Calculated properties

As measured, WO2 (P21/c) has a density of 10.82 g/cm³ (monoclinic, X-ray density). Within HSE06, monoclinic tungsten(IV) oxide (space group No. 14) is found to have a calculated density of 10.86 g/cm³ and a ΔE vs. competing phases of 29 meV atom⁻¹.
Within r²SCAN+U+rVV10, CaInO<sub>5</sub>As (space group No. 14) is found to have a calculated density of 5.07 g/cm³.